Computed values

[DFT-r2SCAN] HfTa in R-3m: average DOS within approximately ±0.2 eV of the Fermi level = 1.218 states/eV per atom, Fermi velocity averaged over the Fermi surface = 5.324 10⁵ m/s
[PW91] PtSeTe(11-20) slab in P3m1, #156, 9.8-Å-thick slab: average DOS within approximately ±0.2 eV of the Fermi level = 0.280 states/eV per atom
[DFT (LDA)] NiAuSn8(010) slab in C222, #21, 17.5-Å-thick slab (remark: doubtful): average DOS within approximately ±0.2 eV of the Fermi level = 0.470 states/eV per atom
[DFT-PBE] hcp La(0001) slab in P63/mmc, #194, 12.1-Å-thick slab (remark: doubtful: the average over energy may be far from the value at the Fermi level itself, and can even change the other way): average DOS within approximately ±0.2 eV of the Fermi level = 2.050 states/eV per atom
[DFT (LDA)] L11 NiCu in R-3m, (10-10) surface, 5.0 Å film: average DOS within approximately ±0.2 eV of the Fermi level = 1.308 states/eV per atom
[DFT-PBE] NiAs-type SnCu(10-10) slab in P63/mmc, #194, 3.5-Å-thick slab: average DOS within approximately ±0.2 eV of the Fermi level = 0.476 states/eV per atom
[DFT-r2SCAN] Ti3Co2NiSi3(110) slab in Amm2, #38, 7.0-Å-thick slab: average DOS within approximately ±0.2 eV of the Fermi level = 0.784 states/eV per atom
[DFT-PBE] WP2 in Cmc21, (010) surface, 5.5 Å film: average DOS within approximately ±0.2 eV of the Fermi level = 0.767 states/eV per atom